- gallium oxide (Ga₂O₃) [P6₃/mmc]: LDA theoretical minimum direct energy gap 2.100 eV [expt.: Ga2O3 (β, monoclinic, C2/m): smallest direct gap 4.76 eV]
- Si₃Ge₂Sn [I4̄m2], under uniaxial strain of -3.6% in the [001] direction, other dimensions fixed: PET-MAD-S 1.6 (machine-learned potential) (remark: without LO-TO splitting) highest optical phonon frequency at Γ 480 1/cm
- Rh₂AgIn₃ intermetallic [P4/mmm]: GGA-PBEsol stiffness matrix element C33 128.5 GPa, stiffness matrix element C44 49.00 GPa, Drude ħω_p (rms average over x, y and z) 5.146 eV, ω_p (basal plane) 4.879 eV, Drude ħω_p (c-axis component) 5.642 eV, bulk resistivity × MFP, directional mean 13.28 10⁻¹⁶ Ω m²
- lanthanum bismuth silver sulfide (LaBi₄AgS₈) [R3m]: PET-OMat-S (machine-learned potential) E_f -0.6 eV per atom
- In₂TeS₄ [C2/m]: HSE06+D3 theoretical minimum direct energy gap 1.970 eV
- ordered Cd₀.₇₅Zn₀.₂₅S₀.₇₅Te₀.₂₅ [P3m1], biaxial ε_∥ = +3%, (0001) plane: r²SCAN out-of-plane strain ε_⊥ for the (0001) orientation -2.389 %
- BaCu2Al [R-3m]: HSEsol (remark: without LO-TO splitting) highest optical phonon frequency at Γ 310 1/cm
- Al₄NP₂Sb [P4̄m2], biaxial ε_∥ = -0.8%, (110) plane: GGA-PBEsol (remark: doubtful: the gap is so narrow that the bands may be crossed or inverted) theoretical band-gap energy 0.1 eV
- W4Ni3 [P6/mmm]: BLYP density of states N(E) averaged over approximately E_F ± 0.2 eV 1.138 states/eV per atom
- AlGaCdSeS₂Te [P1]: PET-OMat-S+D3(BJ) (machine-learned potential) E_f -0.7 eV per atom
- ordered SnSi₁.₅Ge₀.₅C₂ [P3m1], -0.5% uniaxial deformation along [112̄0]: OFR2 density of states N(E) averaged over approximately E_F ± 0.2 eV 0.099 states/eV per atom
- Lu₂YLa₃Se₃S₃ [Cm]: HSE E_f -2.1 eV per atom
- Hf₂Pd₃Ag intermetallic [P4mm], +0.5% uniaxial deformation along [001]: BEEF-vdW V/N 18 Å³/atom
- MgWRh₂ intermetallic [P4/mmm], biaxial ε_∥ = +3%, (100) plane: r²SCAN density of states N(E) averaged over approximately E_F ± 0.2 eV 0.629 states/eV per atom, average of the two in-plane principal stresses (tension taken as positive) 8.785 GPa
- Mg3HgTe4 [P-43m], at 4 GPa: HSE V/N 31 Å³/atom
- Cu3VS3Se [R3m], +0.75% uniaxial strain along [11-20]: vdW-DF3-opt2 V/N 20 Å³/atom